Simulation summary

r2SCAN with HSE06 band edges run on trigonal yttrium oxide fluoride, K in an interstitial position (K_i), in the growth that favours it most, with chemical potentials relative to the elements of 0 eV for K (remark: a lower state may be missing; not converged with the cell's size; not checked against measurements) finished: formation energy at the VBM for charge state +1 = -1.04 eV, midgap formation energy = 2.28 eV
r2SCAN with HSE06 band edges run on rhombohedral LaAlO3 [R-3c], Pt on La's site, in the growth that favours it most, with chemical potentials relative to the elements of 0 eV for Pt and -8.13 eV for La (remark: not checked against measurements) finished: formation energy at the VBM for charge state +3 = 0.19 eV, formation energy at the VBM for charge state +2 = 1.08 eV, formation energy at the VBM for charge state +1 = 1.60 eV, formation energy at the VBM for charge state 0 = 3.07 eV, formation energy at the VBM for charge state -1 = 5.68 eV, formation energy at the VBM for charge state -2 = 8.96 eV
r2SCAN+rVV10 with HSE06 band edges run on zinc-blende cadmium(II) telluride [F-43m], Cd-site Sr (SrCd), in the growth that favours it most, with chemical potentials relative to the elements of -3.01 eV for Sr and 0 eV for Cd (remark: not checked against measurements) finished: formation energy at the VBM for charge state +2 = 1.58 eV, formation energy at the VBM for charge state 0 = 1.25 eV, midgap formation energy = 1.25 eV
DFT-HSE06 run on rutile magnesium difluoride, Mg-site Ir (IrMg), with the pure elements as reservoirs (remark: a hybrid suits this metal reservoir poorly; not checked against measurements) finished: formation energy at the VBM for charge state -2 = 25.74 eV, formation energy at the VBM for charge state -3 = 35.13 eV
r2SCAN with HSE06 band edges run on FeSi-type ruthenium monosilicide [P2_13], Ag in an interstitial position (Ag_i), in the growth that favours it most, with chemical potentials relative to the elements of 0 eV for Ag (remark: an unsure finite-size correction; a lower state may be missing; the guest may have taken a host atom's site; not checked against measurements) finished: formation energy at the VBM for charge state +1 = 6.35 eV, midgap formation energy = 6.72 eV
r2SCAN with HSE06 band edges run on hafnium zirconate [P-1], Ti in an interstitial position (Ti_i), an ordered alloy, in the growth that favours it most, with chemical potentials relative to the elements of -0.28 eV for Ti (remark: a lower state may be missing; not checked against measurements) finished: formation energy at the VBM for charge state -1 = 8.07 eV, formation energy at the VBM for charge state -2 = 13.21 eV
r2SCAN with HSE06 band edges run on antiferroelectric lead(II) zirconate, N in an interstitial position (N_i), in the growth that favours it most, with chemical potentials relative to the elements of -1.03 eV for N (remark: a lower state may be missing; not checked against measurements) finished: formation energy at the VBM for charge state -2 = 9.23 eV, midgap formation energy = 4.23 eV
r2SCAN+rVV10 with HSE06 band edges run on alpha-tin(II) oxide, Mn in an interstitial position (Mn_i), in the growth that favours it most, with chemical potentials relative to the elements of -1.19 eV for Mn (remark: an unsure finite-size correction; a lower state may be missing; not checked against measurements) finished: formation energy at the VBM for charge state +2 = 3.30 eV, formation energy at the VBM for charge state +1 = 2.77 eV, midgap formation energy = 2.91 eV
r2SCAN with HSE06 band edges run on InAl3P4 (indium aluminum phosphide) [P-43m], Al-site Mn (MnAl), an ordered alloy, in the growth that favours it most, with chemical potentials relative to the elements of -1.01 eV for Mn and -1.28 eV for Al (remark: the defect may not keep this charge in a larger cell; not checked against measurements) finished: formation energy at the VBM for charge state -2 = 5.08 eV
r2SCAN with HSE06 band edges run on rutile (titanium(IV) oxide), Ti-site Co (CoTi), in the growth that favours it most, with chemical potentials relative to the elements of -1.77 eV for Co and -7.76 eV for Ti (remark: not checked against measurements) finished: formation energy at the VBM for charge state +1 = 0.89 eV, formation energy at the VBM for charge state 0 = 1.46 eV, formation energy at the VBM for charge state -2 = 4.30 eV, midgap formation energy = 0.75 eV
DFT-HSE06 run on magnesium aluminium oxide spinel, Pd in an interstitial position (Pd_i), with the pure elements as reservoirs (remark: a lower state may be missing; a hybrid suits this metal reservoir poorly; not checked against measurements) finished: formation energy at the VBM for charge state -2 = 20.04 eV
r2SCAN with HSE06 band edges run on cubic strontium titanium trioxide, Sr-site Rh (RhSr), in the growth that favours it most, with chemical potentials relative to the elements of 0 eV for Rh and -5.76 eV for Sr (remark: not checked against measurements) finished: formation energy at the VBM for charge state +3 = -2.18 eV, formation energy at the VBM for charge state +2 = -1.48 eV, formation energy at the VBM for charge state +1 = -0.51 eV, formation energy at the VBM for charge state 0 = 1.90 eV, formation energy at the VBM for charge state -1 = 4.37 eV, midgap formation energy = 1.15 eV
r2SCAN with HSE06 band edges run on zeta-diniobium pentoxide, Nb-site Ag (AgNb), in the growth that favours it most, with chemical potentials relative to the elements of 0 eV for Ag and -7.36 eV for Nb (remark: not checked against measurements) finished: formation energy at the VBM for charge state -1 = 6.98 eV, formation energy at the VBM for charge state -2 = 8.51 eV, formation energy at the VBM for charge state -3 = 10.60 eV, formation energy at the VBM for charge state -4 = 13.32 eV, midgap formation energy = 4.45 eV
DFT-HSE06 run on stibnite (diantimony trisulfide), F in an interstitial position (F_i), with the pure elements as reservoirs (remark: a lower state may be missing; the guest may have taken a host atom's site; not checked against measurements) finished: formation energy at the VBM for charge state +3 = -3.67 eV
r2SCAN with HSE06 band edges run on ZrSiO4 [I41/amd], Ca on Si's site, in the growth that favours it most, with chemical potentials relative to the elements of -5.95 eV for Ca and -7.11 eV for Si (remark: not converged with the cell's size; not checked against measurements) finished: formation energy at the VBM for charge state +3 = 2.85 eV, formation energy at the VBM for charge state +2 = 3.70 eV, formation energy at the VBM for charge state +1 = 4.72 eV, formation energy at the VBM for charge state -2 = 10.70 eV, midgap formation energy = 4.25 eV
r2SCAN with HSE06 band edges run on GaAl3P4 [P-43m], interstitial Zn, an ordered alloy, in the growth that favours it most, with chemical potentials relative to the elements of 0 eV for Zn (remark: a lower state may be missing; not checked against measurements) finished: formation energy at the VBM for charge state +2 = -0.25 eV, formation energy at the VBM for charge state +1 = 1.21 eV, midgap formation energy = 2.05 eV
r2SCAN with HSE06 band edges run on Ga7AlAs8 (gallium aluminum arsenide) [F-43m], As-site Ge (GeAs), an ordered alloy, on the 16e site with 4 Ga neighbours at a mean 2.46 Å, in the growth that favours it most, with chemical potentials relative to the elements of 0 eV for Ge and -0.9 eV for As (remark: not checked against measurements) finished: formation energy at the VBM for charge state -1 = 0.90 eV, midgap formation energy = 0.16 eV
r2SCAN with HSE06 band edges run on cubic aluminum monophosphide, P-site Se (SeP), in the growth that favours it most, with chemical potentials relative to the elements of -1.68 eV for Se and -1.49 eV for P (remark: not checked against measurements) finished: formation energy at the VBM for charge state +1 = -1.40 eV, midgap formation energy = -0.26 eV
r2SCAN with HSE06 band edges + a polaron self-interaction correction run on dizinc stannate [P4_122], Zn-site Be (BeZn), on the 4a site with 6 O neighbours at a mean 2.13 Å, in the growth that favours it most, with chemical potentials relative to the elements of -3.15 eV for Be and -0.48 eV for Zn (remark: not checked against measurements) finished: formation energy at the VBM for charge state +1 = 0.42 eV
r2SCAN with HSE06 band edges run on MgZn7Se8 (magnesium zinc selenide) [F-43m], Se-site Cl (ClSe), an ordered alloy, on the 16e site with 3 Zn + 1 Mg neighbours at a mean 2.47 Å, in the growth that favours it most, with chemical potentials relative to the elements of -2.62 eV for Cl and -1.7 eV for Se (remark: not checked against measurements) finished: formation energy at the VBM for charge state +1 = -0.69 eV, formation energy at the VBM for charge state -1 = 5.00 eV, midgap formation energy = 0.56 eV
r2SCAN+rVV10 with HSE06 band edges run on diarsenic triselenide [C2/m], Se-site B (BSe), on the 4i site with 3 As neighbours at a mean 2.64 Å, in the growth that favours it most, with chemical potentials relative to the elements of -0.27 eV for B and -0.2 eV for Se (remark: not converged with the cell's size; a lower state may be missing; not checked against measurements) finished: formation energy at the VBM for charge state -1 = 2.84 eV, formation energy at the VBM for charge state -2 = 3.99 eV
r2SCAN+rVV10 with HSE06 band edges run on zinc-blende indium monoantimonide [F-43m], Sb-site Se (SeSb), in the growth that favours it most, with chemical potentials relative to the elements of -1.31 eV for Se and -0.41 eV for Sb (remark: an unsure finite-size correction; not checked against measurements) finished: formation energy at the VBM for charge state +1 = -0.02 eV, midgap formation energy = 0.16 eV
r2SCAN with HSE06 band edges run on zinc-blende boron monophosphide, B-site Ir (IrB), in the growth that favours it most, with chemical potentials relative to the elements of -1.08 eV for Ir and -0.26 eV for B (remark: the defect may not keep this charge in a larger cell; not checked against measurements) finished: formation energy at the VBM for charge state -2 = 8.62 eV
r2SCAN+rVV10 with HSE06 band edges run on Ge4 S1 Se3 [P-1], H in an interstitial position (H_i), an ordered alloy, in the growth that favours it most, with chemical potentials relative to the elements of -0.71 eV for H (remark: a lower state may be missing; not checked against measurements) finished: formation energy at the VBM for charge state +1 = 0.63 eV, formation energy at the VBM for charge state -1 = 2.37 eV, midgap formation energy = 1.36 eV